| formula | case | method | remark | ΔE, separated reactants → adsorbed products, annealed surface [eV] |
|---|---|---|---|---|
| amorphous HfO2 with 6.7 OH per nm² | reaction SiH3(nBu) → SiH2(nBu)* + H* (with one of the surface's OH pulled off it and onto the Si in the product's settled form, so that the unit has no bond to the surface; SiH3(nBu) = butylsilane), 1.19 nm² cell | ωB97M-V//r2SCAN+rVV10 | not checked against measurements; a product has no bond to the surface, and might desorb; one patch of a glass that a learned potential made | -0.21 |